| compound | symmetry | case | functional | remark | surface energy [J/m²] |
|---|---|---|---|---|---|
| RbCl₂ (100) surface | I4/mmm | 6.7 Å film | r2SCAN meta-GGA | - | 0.33 |
| AgCuAu2Sn2 | Immm | (001) surface, 6.8 Å film | r2SCAN meta-GGA | - | 0.66 |
| Hf₂La₂O₅Se₂ (101) surface | I4/mmm | 4.0 Å film | N12 | doubtful: it includes the strain energy of another functional's geometry | 0.76 |
| LiUO3 | R3c | (11-20) surface, 8.1 Å film | DFT (PBEsol) | - | 1.03 |
| PtCaGeSi₂ (100) surface | I4mm | 8.5 Å film | r2SCAN meta-GGA | - | 0.91 |
| WZn₂MgN₄ (100) surface | I4̄2m | 11.7 Å film | PET-OMat-S (machine-learned potential) | - | 2.04 |
| FePt2 | I4/mmm | (001) surface, 17.0 Å film | WC | doubtful: it includes the strain energy of another functional's geometry | 1.80 |
| TiS (110) surface | I4₁md | 11.3 Å film | SevenNet-0 (machine-learned potential) | - | 0.79 |
| ZnNiBa₂ (112̄0) surface | R3m | 8.7 Å film | HSE06 hybrid DFT | doubtful: it includes the strain energy of another functional's geometry | 0.43 |
| Cu₈Cr (001) surface | I4/mmm | 3.6 Å film | DFT (PBEsol) | - | 1.83 |
| RhLaAsF (100) surface | P4/nmm | 12.0 Å film | MS-B86bl | doubtful: it includes the strain energy of another functional's geometry | 0.85 |
| Y₅N (112̄0) surface | R3̄m | 5.2 Å film | HSE06 hybrid DFT | doubtful: it includes the strain energy of another functional's geometry | 1.18 |
| Bi₂In₂CuAg (110) surface | F222 | 7.2 Å film | HSE06 hybrid DFT | doubtful: it includes the strain energy of another functional's geometry | 0.41 |
| AgSbSe3 | C2/m | (100) surface, 20.4 Å film | DFT-LDA | doubtful: it includes the strain energy of another functional's geometry | 0.33 |
| HgCd₃MgTe₅ (010) surface | Cm | 4.6 Å film | WC | doubtful: it includes the strain energy of another functional's geometry | 0.29 |
| InPt₃ (0001) surface | P6₃/mmc | 11.5 Å film | DFT (PBEsol) | - | 1.55 |